First-principles data

TiZnAg2S4 (I-4); HSE06 with spin-orbit coupling; calculated energy band gap: 2.06 eV
CuBaSi2As3 (P21/m); HSE06; calculated energy band gap: 0.98 eV
Ag2ZnSiO4 (C222); r2SCAN; calculated energy band gap: 1.63 eV
tolovkite (IrSbS) (P213); HSE06; calculated energy band gap: 2.21 eV